compound & space group & system & theory & remark & result & experiment \\
\hline
WN & P63/mmc & on the lattice of NbN & vdW-DF & - & density of states within about 0.2 eV of the Fermi level 0.790 states/eV per atom; mean Fermi velocity 3.919 10⁵ m/s & - \\
V & Im3̄m & - & r²SCAN & - & density of states within about 0.2 eV of the Fermi level 1.657 states/eV per atom; mean Fermi velocity 4.137 10⁵ m/s; shear modulus (Hill average) 28.88 GPa; Young's modulus (Hill average) 82.54 GPa; elastic constant C11 278.7 GPa; elastic constant C12 152.3 GPa & shear modulus 46.7 GPa (A2), Young's modulus 127.6 GPa (isotropic mean value), C11 229 GPa (single crystal, 300 K), C12 119 GPa (cubic, single crystal, 293 K) \\
PtLi & P6̄m2 & - & BLYP & doubtful & density of states within about 0.2 eV of the Fermi level 0.333 states/eV per atom & - \\
rhombohedral Sb & R3̄m & under 2 GPa pressure & r²SCAN & doubtful & density of states within about 0.2 eV of the Fermi level 0.122 states/eV per atom & - \\
BaSi & Cmcm & - & GGA-PBE & - & density of states within about 0.2 eV of the Fermi level 0.312 states/eV per atom; Drude plasma energy (mean over directions) 1.992 eV; resistivity times mean free path, ρλ (mean over directions) 53.05 10⁻¹⁶ Ω m² & - \\
Pb & Fm3̄m & under 2 GPa pressure & r2SCAN+rVV10 & - & density of states within about 0.2 eV of the Fermi level 0.459 states/eV per atom; mean Fermi velocity 15.39 10⁵ m/s & - \\
SnGe & F-43m & -0.8% biaxial strain in the (001) plane & r2SCAN+D3(BJ) & - & density of states within about 0.2 eV of the Fermi level 0.010 states/eV per atom; energy relative to the unstrained cell 1.168 meV/atom; mean in-plane stress, positive in tension -0.802 GPa & - \\
L12 Ag₃Mg & - & - & GGA-PBEsol & - & density of states within about 0.2 eV of the Fermi level 0.279 states/eV per atom; mean Fermi velocity 12.61 10⁵ m/s; Drude plasma energy (mean over directions) 8.678 eV; resistivity times mean free path, ρλ (mean over directions) 8.538 10⁻¹⁶ Ω m² & - \\
ZrS & P4/nmm & +6.75% shear deformation between [100] and [001] & r²SCAN & doubtful: the cells may differ in a second way, such as a distortion that only some of them made, so their differences needn't come from the stated change & density of states within about 0.2 eV of the Fermi level 0.479 states/eV per atom; mean Fermi velocity 4.834 10⁵ m/s; Drude plasma energy (mean over directions) 4.777 eV; resistivity times mean free path, ρλ (mean over directions) 13.26 10⁻¹⁶ Ω m²; energy relative to the unstrained cell -0.177 meV/atom; shear stress 2.117 GPa & - \\
rock-salt HfC & Fm-3m & at 8 GPa & GGA-PBE & - & density of states within about 0.2 eV of the Fermi level 0.136 states/eV per atom & - \\
D022 Al₃Ti & I4/mmm & - & GGA-PBEsol & - & density of states within about 0.2 eV of the Fermi level 0.430 states/eV per atom; mean Fermi velocity 4.643 10⁵ m/s; resistivity times mean free path, ρλ (mean over directions) 14.43 10⁻¹⁶ Ω m²; resistivity times mean free path, ρλ (in the basal plane) 14.09 10⁻¹⁶ Ω m² & - \\
B2 CuPd & Pm-3m & - & GGA-PBE & doubtful & density of states within about 0.2 eV of the Fermi level 0.680 states/eV per atom & - \\
SbAl & I4₁/amd & - & r²SCAN & - & density of states within about 0.2 eV of the Fermi level 0.478 states/eV per atom; mean Fermi velocity 11.46 10⁵ m/s & - \\
TiHfC & Cmmm & - & GGA-PBEsol & - & density of states within about 0.2 eV of the Fermi level 0.588 states/eV per atom; shear modulus (Hill average) 110.2 GPa; Young's modulus (Hill average) 277.1 GPa; Drude plasma energy (mean over directions) 3.729 eV; resistivity times mean free path, ρλ (mean over directions) 13.44 10⁻¹⁶ Ω m²; Poisson's ratio (Hill average) 0.257 & - \\
Zr₂VCN₂ & P3m1 & using the HfZr₂CN₂ cell parameters & GGA-PBEsol & - & density of states within about 0.2 eV of the Fermi level 0.468 states/eV per atom; Drude plasma energy (mean over directions) 4.078 eV; Drude plasma energy (in the basal plane) 4.370 eV; Drude plasma energy (along c) 3.420 eV; resistivity times mean free path, ρλ (mean over directions) 12.13 10⁻¹⁶ Ω m²; resistivity times mean free path, ρλ (in the basal plane) 10.29 10⁻¹⁶ Ω m² & - \\
rock-salt SnAs & Fm-3m & - & GGA-PBE & - & density of states within about 0.2 eV of the Fermi level 0.336 states/eV per atom; mean Fermi velocity 14.27 10⁵ m/s & - \\